1. amorphous In-Zn oxide (In:Zn = 1:1), In atom (neighbours O at 2.10, 2.12, 2.13 and 2.14 Å; nearest metal Zn at 3.22 Å; 2.0 Å from the defect) with the most spin in its sphere at an O vacancy (charge +1; the missing O was bonded to 2 In and 2 Zn; nearest metals Zn at 1.9 Å, In at 2.0 Å, In at 2.1 Å, Zn at 2.3 Å and Zn at 3.1 Å): r²SCAN (remark: a learned potential made the glass; it may ionize in a larger cell; this form is never the stable one in HSE06) spin-up minus spin-down s-electron count in the atomic PAW sphere 0.037 electrons, α minus β p-electron population in the atom's PAW sphere 0.031 electrons, l = 2 spin population in the atom's PAW augmentation sphere 0.010 electrons
2. amorphous InGaZnO4 of low density (4.75 g/cm³), In atom (neighbours O at 2.06, 2.12, 2.13, 2.18 and 2.20 Å; nearest metal Ga at 3.01 Å; 4.63 Å from the defect) at an O vacancy (charge +1; the missing O was bonded to 2 Ga and 1 Zn; nearest metals Ga at 1.7 Å, Ga at 1.9 Å, Zn at 2.3 Å, Ga at 3.6 Å and In at 3.8 Å): HSE06 on r2SCAN geometries (remark: a learned potential made the glass; this form is never the stable one in HSE06) spin-up minus spin-down s-electron count in the atomic PAW sphere 0.005 electrons, α minus β p-electron population in the atom's PAW sphere 0.004 electrons, l = 2 spin population in the atom's PAW augmentation sphere 0.001 electrons
3. a-InGaZnO (In:Ga:Zn = 1:2:1), Zn atom (neighbours O at 1.98, 1.99, 2.00, 2.23 and 2.34 Å; nearest metal Zn at 2.94 Å; 4.29 Å from the defect) at interstitial H (charge 0; as H on metal; nearest metals Zn at 1.7 Å, Ga at 2.3 Å, Ga at 2.6 Å, Ga at 2.9 Å and Ga at 3.0 Å): LAK on r2SCAN geometries (remark: a learned potential made the glass; this form is never the stable one in HSE06) spin-up minus spin-down s-electron count in the atomic PAW sphere 0.002 electrons, α minus β p-electron population in the atom's PAW sphere 0.003 electrons, l = 2 spin population in the atom's PAW augmentation sphere 0.004 electrons
4. a-GaZnO (Ga:Zn = 1:1), Ga atom (neighbours O at 1.81, 1.81, 1.86 and 1.92 Å; nearest metal Zn at 2.95 Å; 4.54 Å from the defect) at an O vacancy (charge +1; the missing O was bonded to 2 Ga and 1 Zn; nearest metals Ga at 1.7 Å, Ga at 1.9 Å, Zn at 2.6 Å, Zn at 2.8 Å and Ga at 3.3 Å): r²SCAN (remark: a learned potential made the glass; it may ionize in a larger cell; this form is never the stable one in HSE06) spin-up minus spin-down s-electron count in the atomic PAW sphere 0.005 electrons, α minus β p-electron population in the atom's PAW sphere 0.005 electrons, l = 2 spin population in the atom's PAW augmentation sphere 0.001 electrons
5. a-InGaZnO (In:Ga:Zn = 1:3:2), Ga atom (neighbours O at 1.82, 1.85, 1.86 and 1.91 Å; nearest metal Zn at 3.13 Å; 4.74 Å from the defect) at an O vacancy holding one H (charge 0; as H on metal; the missing O was bonded to 2 In and 1 Ga; nearest metals In at 1.7 Å, In at 2.0 Å, Ga at 2.2 Å, Zn at 3.4 Å and Zn at 3.5 Å): HSE06 on r2SCAN geometries (remark: a learned potential made the glass; this form is never the stable one in HSE06) spin-up minus spin-down s-electron count in the atomic PAW sphere 0.002 electrons, α minus β p-electron population in the atom's PAW sphere 0.002 electrons, l = 2 spin population in the atom's PAW augmentation sphere 0.001 electrons
6. a-InGaZnO (In:Ga:Zn = 5:1:3), In atom (neighbours O at 2.14, 2.18, 2.27, 2.28, 2.31 and 2.33 Å; nearest metal In at 3.15 Å; 4.12 Å from the defect) at an O vacancy (charge +1; the missing O was bonded to 4 In; nearest metals In at 2.0 Å, In at 2.0 Å, In at 2.3 Å, In at 3.6 Å and In at 3.7 Å): r²SCAN (remark: a learned potential made the glass; it may ionize in a larger cell; this form is never the stable one in HSE06) spin-up minus spin-down s-electron count in the atomic PAW sphere 0.004 electrons, α minus β p-electron population in the atom's PAW sphere 0.000 electrons, l = 2 spin population in the atom's PAW augmentation sphere 0.001 electrons
7. a-InGaO (In:Ga = 1:2), O atom (neighbours Ga at 1.84 Å (which has 5 O), Ga at 1.87 Å (5 O), In at 2.19 Å (6 O); H at 2.29 Å; 2.29 Å from the defect) at interstitial H (charge 0; as H on metal; nearest metals Ga at 2.0 Å, Ga at 2.7 Å, Ga at 2.8 Å, Ga at 3.0 Å and Ga at 3.1 Å): HSE06 on r2SCAN geometries (remark: a learned potential made the glass; this form is never the stable one in HSE06) spin-up minus spin-down s-electron count in the atomic PAW sphere 0.002 electrons, α minus β p-electron population in the atom's PAW sphere 0.037 electrons
8. a-InGaZnO (In:Ga:Zn = 2:3:1), Zn atom (neighbours O at 1.99, 2.04, 2.08, 2.10 and 2.11 Å; H at 1.85 Å; nearest metal Ga at 2.98 Å; 1.85 Å from the defect) at interstitial H (charge 0; as H on metal; nearest metals Zn at 1.9 Å, Zn at 1.9 Å, In at 2.8 Å, In at 3.0 Å and Ga at 3.2 Å): HSE06 on r2SCAN geometries (remark: a learned potential made the glass; this form is never the stable one in HSE06) spin-up minus spin-down s-electron count in the atomic PAW sphere -0.010 electrons, α minus β p-electron population in the atom's PAW sphere -0.001 electrons, l = 2 spin population in the atom's PAW augmentation sphere 0.064 electrons
9. a-InGaZnO (In:Ga:Zn = 2:1:3), O atom (neighbours Zn at 1.95 Å (which has 3 O), Zn at 1.96 Å (4 O), In at 2.18 Å (4 O); 2.54 Å from the defect) at an O vacancy (charge +1; the missing O was bonded to 1 In and 2 Zn; nearest metals Zn at 1.5 Å, In at 2.0 Å, Zn at 2.6 Å, Zn at 3.3 Å and Zn at 3.4 Å): r²SCAN (remark: a learned potential made the glass; it may ionize in a larger cell; this form is never the stable one in HSE06) spin-up minus spin-down s-electron count in the atomic PAW sphere 0.013 electrons, α minus β p-electron population in the atom's PAW sphere 0.104 electrons
10. a-InGaZnO (In:Ga:Zn = 10:1:1), In atom (neighbours O at 2.06, 2.10, 2.15, 2.23 and 2.33 Å; nearest metal In at 2.96 Å; 2.34 Å from the defect) at an O vacancy (charge +1; the missing O was bonded to 2 In and 1 Ga; nearest metals Ga at 2.0 Å, In at 2.3 Å, In at 2.7 Å, Zn at 3.6 Å and Ga at 3.8 Å): r²SCAN (remark: a learned potential made the glass; this form is never the stable one in HSE06) spin-up minus spin-down s-electron count in the atomic PAW sphere 0.015 electrons, α minus β p-electron population in the atom's PAW sphere 0.019 electrons, l = 2 spin population in the atom's PAW augmentation sphere 0.006 electrons
11. a-GaZnO (Ga:Zn = 5:1), Ga atom (neighbours O at 1.83, 1.83 and 1.89 Å; nearest metal Ga at 3.03 Å; 1.91 Å from the defect) with the most spin in its sphere at an O vacancy (charge +1; the missing O was bonded to 3 Ga; nearest metals Ga at 1.8 Å, Ga at 1.9 Å, Ga at 2.5 Å, Zn at 3.1 Å and Ga at 3.4 Å): HSE06 on r2SCAN geometries (remark: a learned potential made the glass; this form is never the stable one in HSE06) spin-up minus spin-down s-electron count in the atomic PAW sphere 0.103 electrons, α minus β p-electron population in the atom's PAW sphere 0.107 electrons, l = 2 spin population in the atom's PAW augmentation sphere 0.009 electrons
12. amorphous In-Ga-Zn oxide (In:Ga:Zn = 1:1:2), Ga atom (neighbours O at 1.78, 1.83, 1.86 and 1.90 Å; nearest metal Ga at 2.78 Å; 2.56 Å from the defect) at interstitial H (charge 0; as H on metal; nearest metals Zn at 1.7 Å, Zn at 2.0 Å, Ga at 2.6 Å, Ga at 3.3 Å and In at 3.3 Å): LAK on r2SCAN geometries (remark: a learned potential made the glass; the structure isn't a minimum in HSE06; this form is never the stable one in HSE06) spin-up minus spin-down s-electron count in the atomic PAW sphere -0.003 electrons, α minus β p-electron population in the atom's PAW sphere -0.004 electrons, l = 2 spin population in the atom's PAW augmentation sphere 0.000 electrons
13. amorphous In-Ga-Zn oxide (In:Ga:Zn = 5:1:6), Zn atom (neighbours O at 1.92, 1.97 and 1.98 Å; nearest metal Zn at 2.87 Å; 1.93 Å from the defect) at an O vacancy (charge +1; the missing O was bonded to 1 In and 2 Zn; nearest metals Zn at 1.9 Å, Zn at 1.9 Å, In at 2.3 Å, Zn at 2.8 Å and Zn at 3.1 Å): LAK on r2SCAN geometries (remark: a learned potential made the glass; it may ionize in a larger cell; this form is never the stable one in HSE06) spin-up minus spin-down s-electron count in the atomic PAW sphere 0.036 electrons, α minus β p-electron population in the atom's PAW sphere 0.038 electrons, l = 2 spin population in the atom's PAW augmentation sphere 0.009 electrons
14. amorphous Ga-Zn oxide (Ga:Zn = 1:2), Zn atom (neighbours O at 1.86, 1.96 and 2.13 Å; nearest metal Zn at 2.51 Å; 2.03 Å from the defect) with the most spin in its sphere at an O vacancy (charge +1; the missing O was bonded to 1 Ga and 3 Zn; nearest metals Zn at 2.0 Å, Zn at 2.1 Å, Zn at 2.3 Å, Zn at 3.0 Å and Ga at 3.0 Å): HSE06 on r2SCAN geometries (remark: a learned potential made the glass; this form is never the stable one in HSE06) spin-up minus spin-down s-electron count in the atomic PAW sphere 0.067 electrons, α minus β p-electron population in the atom's PAW sphere 0.064 electrons, l = 2 spin population in the atom's PAW augmentation sphere 0.003 electrons
15. amorphous Ga2O3, Ga atom (neighbours O at 1.89, 1.92, 2.09 and 2.09 Å; nearest metal Ga at 3.05 Å; 1.76 Å from the defect) with the most spin in its sphere at an O vacancy holding one H (charge 0; as H on metal; the missing O was bonded to 3 Ga; nearest metals Ga at 1.8 Å, Ga at 1.8 Å, Ga at 2.5 Å, Ga at 3.1 Å and Ga at 3.4 Å): LAK on r2SCAN geometries (remark: a learned potential made the glass; this form is never the stable one in HSE06) spin-up minus spin-down s-electron count in the atomic PAW sphere 0.137 electrons, α minus β p-electron population in the atom's PAW sphere 0.092 electrons, l = 2 spin population in the atom's PAW augmentation sphere 0.003 electrons
16. a-InGaO (In:Ga = 1:1), In atom (neighbours O at 2.05, 2.15, 2.17, 2.21 and 2.21 Å; nearest metal Ga at 2.96 Å; 4.2 Å from the defect) at an O vacancy (charge +1; the missing O was bonded to 2 In and 1 Ga; nearest metals In at 2.0 Å, In at 3.0 Å, Ga at 3.1 Å, Ga at 3.2 Å and Ga at 3.3 Å): HSE06 on r2SCAN geometries (remark: a learned potential made the glass; this form is never the stable one in HSE06) spin-up minus spin-down s-electron count in the atomic PAW sphere 0.002 electrons, α minus β p-electron population in the atom's PAW sphere 0.001 electrons, l = 2 spin population in the atom's PAW augmentation sphere 0.000 electrons